Computed values

Formula, Space group, Functional, Calculated band gap [eV]
Fe2CuSi, F-43m, DFT (r2SCAN), 0.00